Simulation summary

the reaction Ti(N(CH3)2)3Cp(g) + Si2H6(g) → TiSi2(s) + 3 CH3NCH2(g) + 5/2 C2H4(g) + 2 H2(g) was studied in ωB97M(2) with measured sublimation enthalpies and rev-vdW-DF2's formation energy of the solid (remark: the same calculation in ωB97M-V missed its lab check), where its 298 K reaction enthalpy equals 3.12 eV.
the reaction 2 CoCp2(g) + 9 AlH3(N(CH3)3)(g) → Co2Al9(s) + 9 N(CH3)3(g) + 10 C2H4(g) + 7/2 H2(g) was studied in ωB97M-V with measured sublimation enthalpies and rev-vdW-DF2's formation energy of the solid (remark: this method missed its lab check), where its 298 K reaction enthalpy equals -3.89 eV.
Within ωB97M-V with measured sublimation enthalpies, the reaction Ru(acac)2(CO)2(g) + chd(g) → Ru(s) + cyclo[CH2CH2CH2CH2CHCH](g) + 3 C2H4(g) + 6 CO(g) (acac: acetylacetonate, chd: 1,3-cyclohexadiene) (remark: this method missed its lab check) is found to have a 298 K reaction enthalpy of 4.75 eV.
the reaction Ni(tmeda)Cl2(g) + 3/2 Si2H6(g) → NiSi2(s) + tmeda(g) + SiCl2(g) + 9/2 H2(g) (tmeda: tetramethylethylenediamine) was studied in ωB97M(2) with measured sublimation enthalpies and rev-vdW-DF2's formation energy of the solid (remark: the same calculation in ωB97M-V missed its lab check), where its 298 K reaction enthalpy equals -0.30 eV.
Within ωB97M(2) with measured sublimation enthalpies, the reaction Rh(EtCp)(cod)(g) + 30 H2O(g) → Rh(s) + 15 CO2(g) + 81/2 H2(g) (cod: 1,5-cyclooctadiene) (remark: the same calculation in ωB97M-V missed its lab check) is found to have a 298 K reaction enthalpy of 12.61 eV.
Within ωB97M(2) with measured sublimation enthalpies, the reaction MoH2(EtCp)2(g) + 4 CH3CH(CH3)OH(g) → Mo(s) + 4 CH3C(CH3)O(g) + 7 C2H4(g) (remark: the same calculation in ωB97M-V missed its lab check) is found to have a 298 K reaction enthalpy of 5.09 eV.
Within ωB97M-V with measured sublimation enthalpies and rev-vdW-DF2's formation energy of the solid, the reaction 2 Co(tmeda)Cl2(g) + SiHCl3(g) + 3 H2(g) → Co2Si(s) + 2 tmeda(g) + 7 HCl(g) (tmeda: tetramethylethylenediamine) (remark: this method missed its lab check) is found to have a 298 K reaction enthalpy of 3.57 eV.
Within CCSD(T) with measured sublimation enthalpies and rev-vdW-DF2's formation energy of the solid, the reaction 3 Ir(EtCp)(cod)(g) + 5 SiH3CH3(g) → Ir3Si5(s) + 3 cyclo[C(CHCH3)CHCHCHCH](g) + 3 CHCCCH(g) + 17/2 C2H2(g) + 23 H2(g) (cod: 1,5-cyclooctadiene) is found to have a 298 K reaction enthalpy of 33.00 eV.
the reaction Ir(MeCp)(cod)(g) + 9/4 CH3OH(g) → Ir(s) + 7 C2H4(g) + 9/4 CO(g) (cod: 1,5-cyclooctadiene) was studied in ωB97M-V with measured sublimation enthalpies (remark: this method missed its lab check), where its 298 K reaction enthalpy equals 4.21 eV.
the reaction Ni(PF3)4(g) + 1/2 [AlCl3]2(g) + 3/2 H2(g) → NiAl(s) + 4 PF3(g) + 3 HCl(g) was studied in ωB97M(2) with measured sublimation enthalpies and rev-vdW-DF2's formation energy of the solid (remark: the same calculation in ωB97M-V missed its lab check), where its 298 K reaction enthalpy equals 6.20 eV.
the reaction 2 NiCp2(g) + Si3H8(g) → Ni2Si(s) + 2 cyclo[CH(SiH3)CHCHCHCH](g) + 2 CpH(g) was studied in ωB97M(2) with measured sublimation enthalpies and rev-vdW-DF2's formation energy of the solid (remark: the same calculation in ωB97M-V missed its lab check), where its 298 K reaction enthalpy equals -1.87 eV.
Within ωB97M(2) with measured sublimation enthalpies and rev-vdW-DF2's formation energy of the solid, the reaction RuCp2(g) + AlH3(N(CH3)3)(g) → RuAl(s) + 2 CpH(g) + N(CH3)3(g) + 1/2 H2(g) (remark: the same calculation in ωB97M-V missed its lab check) is found to have a 298 K reaction enthalpy of -0.21 eV.
Within CCSD(T) with measured sublimation enthalpies and rev-vdW-DF2's formation energy of the solid, the reaction 8 AlH3(N(CH3)3)(g) + TaBr5(g) → Al3Ta(s) + 5 AlH2Br(g) + 8 N(CH3)3(g) + 7 H2(g) is found to have a 298 K reaction enthalpy of 1.93 eV.
the reaction Cu(hfac)(vtms)(g) + 3 Al(CH3)3(g) → CuAl2(s) + Al(hfac)(CH3)2(g) + vtms(g) + 7/8 CH3CCH(g) + 35/8 CH4(g) (hfac: hexafluoroacetylacetonate, vtms: vinyltrimethylsilane, SiC5H12) was studied in ωB97M(2) with measured sublimation enthalpies and rev-vdW-DF2's formation energy of the solid (remark: the same calculation in ωB97M-V missed its lab check), where its 298 K reaction enthalpy equals -2.36 eV.
the reaction Ir(CH2CHCH2)(CO)3(g) + AlI3(g) + 1/2 H2(g) → IrAl(s) + CH3CHCH2(g) + 3 CO(g) + 3/2 I2(g) was studied in ωB97M-V with measured sublimation enthalpies and rev-vdW-DF2's formation energy of the solid (remark: this method missed its lab check), where its 298 K reaction enthalpy equals 1.74 eV.
Within ωB97M-V with measured sublimation enthalpies and rev-vdW-DF2's formation energy of the solid, the reaction WO2Cl2(g) + 5/3 Si3H8(g) → WSi2(s) + SiCl2(g) + 2 SiO(g) + 20/3 H2(g) (remark: this method missed its lab check) is found to have a 298 K reaction enthalpy of 0.38 eV.
Within ωB97M-V with measured sublimation enthalpies and rev-vdW-DF2's formation energy of the solid, the reaction 1/2 [RhCl(CO)2]2(g) + 4/3 SiH3CH3(g) → RhSi(s) + 1/3 SiHCl3(g) + 2 CO(g) + 11/6 H2(g) + 4/3 CH3(g) (remark: this method missed its lab check) is found to have a 298 K reaction enthalpy of 0.81 eV.
the reaction MoO2Cl2(g) + 5 SiH2Cl2(g) → MoSi2(s) + 3 SiCl2(g) + 6 HCl(g) + 2 H2O(g) was studied in CCSD(T) with measured sublimation enthalpies and rev-vdW-DF2's formation energy of the solid, where its 298 K reaction enthalpy equals 5.11 eV.
Within ωB97M-V with measured sublimation enthalpies and rev-vdW-DF2's formation energy of the solid, the reaction Ti(CH3)2Cp2(g) + 7/2 [AlI3]2(g) + 17/2 H2(g) → Al3Ti(s) + 2 AlCp(g) + 2 Al(CH3)I2(g) + 17 HI(g) (remark: this method missed its lab check) is found to have a 298 K reaction enthalpy of 20.09 eV.
Within CCSD(T) with measured sublimation enthalpies and rev-vdW-DF2's formation energy of the solid, the reaction Nb(CH3)3Cl2(g) + 19/2 SiHCl3(g) → NbSi2(s) + 3 SiCl3CH3(g) + 9/2 SiCl4(g) + 3 H2(g) + 7/2 HCl(g) is found to have a 298 K reaction enthalpy of -2.56 eV.
Within ωB97M(2) with measured sublimation enthalpies and rev-vdW-DF2's formation energy of the solid, the reaction ScCp3(g) + 3 AlH3(N(CH3)3)(g) → Al3Sc(s) + 3 CpH(g) + 3 N(CH3)3(g) + 3 H2(g) (remark: the same calculation in ωB97M-V missed its lab check) is found to have a 298 K reaction enthalpy of 2.14 eV.
Within CCSD(T) with measured sublimation enthalpies and rev-vdW-DF2's formation energy of the solid, the reaction IrH(PF3)4(g) + SiH2Cl2(g) → IrSi(s) + 4 PF3(g) + 1/2 H2(g) + 2 HCl(g) is found to have a 298 K reaction enthalpy of 2.54 eV.
the reaction W((CH3)3CN)2(N(CH3)2)2(g) + H2(g) → W(s) + 2 CH3C(CH2)CH3(g) + 2 CH3NCH2(g) + 2 NH3(g) was studied in ωB97M(2) with measured sublimation enthalpies (remark: the same calculation in ωB97M-V missed its lab check), where its 298 K reaction enthalpy equals 2.78 eV.
the reaction Al(CH3)3(g) + 1/3 [CuCl]3(g) → Cu(s) + Al(CH3)2Cl(g) + CH3(g) was studied in ωB97M(2) with measured sublimation enthalpies (remark: the same calculation in ωB97M-V missed its lab check), where its 298 K reaction enthalpy equals 0.65 eV.
the reaction 1/2 [RuF5]2(g) + 9/8 Si2H6(g) → RuSi(s) + 5/4 SiF4(g) + 27/8 H2(g) was studied in ωB97M(2) with measured sublimation enthalpies and rev-vdW-DF2's formation energy of the solid (remark: the same calculation in ωB97M-V missed its lab check), where its 298 K reaction enthalpy equals -12.78 eV.
Within ωB97M(2) with measured sublimation enthalpies and rev-vdW-DF2's formation energy of the solid, the reaction Co(acac)3(g) + 2 SiH3CH3(g) → CoSi2(s) + 2 CH3CCH(g) + 3 CH2CO(g) + C2H4(g) + 3 CO(g) + 15/2 H2(g) (acac: acetylacetonate) (remark: the same calculation in ωB97M-V missed its lab check) is found to have a 298 K reaction enthalpy of 11.70 eV.
Within ωB97M(2) with measured sublimation enthalpies and rev-vdW-DF2's formation energy of the solid, the reaction Ti(C6H6)2(g) + Al(CH3)3(g) + 39/2 H2(g) → TiAl(s) + 15 CH4(g) (remark: the same calculation in ωB97M-V missed its lab check) is found to have a 298 K reaction enthalpy of -14.15 eV.